Crystal, Space group, Functional, Result, experimental value
double perovskite NiO6Sr2W, No. 87, r²SCAN+U, density 6.94 g/cm³; energy above competing phases -33 meV/atom, "NiO6Sr2W (tetragonal double perovskite, I4/m): density = 6.97 g/cm³ (powder, nanostructure, 292 K, X-ray density, nanocrystalline, 49 nm crystallites, XRD Rietveld refinement)"
monoclinic GeO4Sn, No. 13, DFT-r2SCAN, density 6.77 g/cm³; energy above competing phases 35 meV/atom; cohesive energy 4.89 eV/atom, -
tetragonal CsPb4Pt, No. 125, DFT-PBE, density 8.68 g/cm³; energy above competing phases -3 meV/atom; cohesive energy 3.20 eV/atom; states at Fermi level 0.63 per eV per atom, -
trigonal Ba2Pt, No. 164, DFT-PBE, density 5.65 g/cm³; energy above competing phases -51 meV/atom; cohesive energy 3.77 eV/atom; states at Fermi level 0.48 per eV per atom, -
trigonal Ba3O9Ti2Zr, No. 164, r²SCAN+rVV10, density 6.19 g/cm³; energy above competing phases 3 meV/atom; cohesive energy 6.75 eV/atom, -
MnP-type FeAs, Pnma, DFT-r2SCAN, density 7.75 g/cm³; energy above competing phases 0 meV/atom; cohesive energy 3.87 eV/atom; states at Fermi level 0.07 per eV per atom, density = 7.83 g/cm³ (298 K)
orthorhombic Al4Zr, No. 65, DFT-r2SCAN, density 3.91 g/cm³; energy above competing phases 56 meV/atom; cohesive energy 4.38 eV/atom; states at Fermi level 0.44 per eV per atom, -
hexagonal P4Rh6Tm, No. 174, DFT-r2SCAN, density 9.66 g/cm³; energy above competing phases 41 meV/atom; states at Fermi level 0.37 per eV per atom, -
KSiHS, Pnma, r²SCAN+rVV10, density 1.92 g/cm³; energy above competing phases 69 meV/atom; cohesive energy 3.51 eV/atom, -
hexagonal AuBaCu, No. 187, DFT-PBE, density 8.12 g/cm³; energy above competing phases 43 meV/atom; cohesive energy 3.27 eV/atom; states at Fermi level 0.35 per eV per atom, -
PrCo2Ge2, I4/mmm, DFT-r2SCAN, density 7.94 g/cm³; energy above competing phases -29 meV/atom; states at Fermi level 0.56 per eV per atom, -
hexagonal Ga5Hf3Pt, No. 189, DFT-r2SCAN, density 11.72 g/cm³; energy above competing phases 73 meV/atom; cohesive energy 4.94 eV/atom; states at Fermi level 0.58 per eV per atom, -
triclinic F6I2Na3Ta, No. 2, r²SCAN+rVV10, density 4.03 g/cm³; energy above competing phases 20 meV/atom; cohesive energy 4.46 eV/atom, -
SrBi2O6, P-31m, DFT-r2SCAN, density 6.91 g/cm³; energy above competing phases 21 meV/atom; cohesive energy 4.06 eV/atom, -
tetragonal F4SnSr, No. 129, r²SCAN+rVV10, density 5.10 g/cm³; energy above competing phases 15 meV/atom; cohesive energy 4.85 eV/atom, -
hexagonal BrHg2N, No. 194, r²SCAN+rVV10, density 7.67 g/cm³; energy above competing phases 391 meV/atom; cohesive energy 1.81 eV/atom, -